Computed values

compound, space group, system, method, remark, result
CuAl₂, No. 140, "isolated [100] wire in vacuum, 0.8 nm in diameter,, 21 atoms per unit cell, composition Al₁₄Cu₇", r2SCAN meta-GGA, -, fraction of bulk bonds broken in the ideal cut (bond cutoff 3.06 Å) 32 %; fraction of atoms with CN < CN_bulk in the ideal bulk-truncated structure 76 %
In-substituted wurtzite GaN (8.33% cation-site substitution), -, "(0001) film, biaxial strain ε = 0%, one quasi-random cation arrangement in a Ga₄₄In₄N₄₈ cell", DFT (PBEsol), not checked against measurements, stiffened longitudinal acoustic velocity along c 7.69 km s⁻¹
F-43m 3C-SiC with Al impurities filling 3.12% of the C sites (N_Al = 1.5×10²¹ cm⁻³), -, "without spin-orbit coupling, periodic arrangement of neutral dopant atoms, undoped bulk r2SCAN cell dimensions", TASK on r²SCAN geometries, not checked against measurements; the valence band edge is ill-defined, "shift due to doping of the lowest-energy majority-spin level arising from the splitting of the valence band maximum (VBM) -0.308 eV; spectral weight of the lowest majority-spin VBM-derived level 74 %; ΔE on doping, 2nd-lowest split VBM level (majority spin) 1.272 eV; majority-spin spectral weight of the second-lowest VBM sublevel 22 %"
polar orthorhombic (Pca21) HfO2 with In on 6.25% of the cation sites and compensating vacancies on 1.56% of the O sites, -, "(111) film at 0% biaxial strain, one quasi-random Hf30In2O63 cell", DFT-LDA, not checked against measurements, "tr(ε^S)/3 (static, relative) 20.8; through-thickness static dielectric constant at fixed strain 20.7; mean high-frequency relative permittivity 5.12; static relative permittivity ε_r along the long axis a at constant strain 18.7; b-axis static k value at fixed strain 22.6; static dielectric tensor component ε_33 at fixed strain, with 3 along the polar axis c 21.3"
Ti(N(CH3)2)Cl2 adsorbed on Al-terminated γ-TiAl(110), -, -, rev-vdW-DF2, -, Bader net charge Q_ads -0.82 e; ΔΦ upon adsorption (1 adsorbate per 1.37 nm²) -0.09 eV; highest-frequency harmonic mode of the adsorbate 3007 1/cm
Y in place of Hf paired with a vacancy of O at the 180° domain wall on (100) in polar orthorhombic (Pca21) Hf0.5Zr0.5O2, -, "with the tetragonal pattern reversed and the polar layers in register, cations ordered in planes that alternate along c, charge +1, defect at (0, 0, 0) and (-0.25, -0.25, -0.25) of the non-polar parent's cell, 3-fold O site, one defect per 51 Å² of wall, wall moving with oxygen crossing the cation plane", HSE06 on r²SCAN+rVV10 geometries, not checked against measurements, pristine-wall migration barrier for the same area of wall 0.106 eV
3C-SiC (F-43m) with Te on 1.56% of the C sites (7.6×10²⁰ cm⁻³), -, "periodic array of neutral dopants, at the undoped r2SCAN lattice, no spin-orbit coupling", HSE06 on r²SCAN geometries, not checked against measurements, energy shift on doping of the lowest component of the split conduction band minimum -0.539 eV; unfolded spectral weight of the lowest component of the split conduction band minimum 31 %; energy shift on doping of the second-lowest component of the split conduction band minimum -0.008 eV; Bloch spectral weight of the next-to-lowest level of the split CB edge 66 %
dissociation of adsorbed CH₃C(CH₂)C(CH₃)CH₂O into adsorbed CH₃C(CH₂)C(CH₃)CHO and H on Ru(101̄5), -, -, r²SCAN+rVV10//rev-vdW-DF2, the same calculation in rev-vdW-DF2 missed its lab check, reaction barrier measured from the adsorbed reactant 0.72 eV
TiO₂ (rutile), -, "(100) film strained 50% of the way to the lattice of SnO2, space group Pnn2, the ideal rutile cell's axes, single domain at 0 K and fixed strain", DFT (PBEsol), "the same calculation in r2SCAN+rVV10 missed its lab check; the cell is polar, so this may be a frozen ferroelectric's response; undoped rutile TiO2 comes out much too soft", cross-plane relative permittivity ε_r from the D–E chord between ±1 MV/cm 81.8; change in out-of-plane polarization from 0 to 1 MV/cm 7.15 μC cm⁻²; out-of-plane energy storage density at 1 MV/cm 3.55 J/cm³
reaction SiH3N(CH3)2* → SiH2N(CH3)2* + H* on Co/Si-terminated CoSi(100) precovered with 1.3 iPr-amd per nm², -, "1.56 nm² cell, iPr-amd: N,N'-diisopropylacetamidinate", RPBE//rev-vdW-DF2, -, energy of the activated complex relative to the reactant in the gas phase 0.75 eV
the sublimation 1/2 Ta2Br10(s) → TaBr5(g), -, "molecular crystal, space group C2/m, 3 formula units per primitive cell", PBE0-D4//rev-vdW-DF2, the same calculation in rev-vdW-DF2 missed its lab check on differences between like compounds, static sublimation energy without vibrational contributions 100.3 kJ/mol; heat of sublimation at 298 K 95.4 kJ/mol
bare W(110) surface, -, "ordered monolayer of the phosphonic acid C6H7O3P (R-PO(OH)2 → RPO3H* + ½ H2, R = phenyl), 4.72 molecules/nm², 2 per cell", optB88-vdW on rev-vdW-DF2 geometries, not checked against measurements, grafting energy per molecule from the vapour onto the ungrafted surface (favourable when negative) -3.43 eV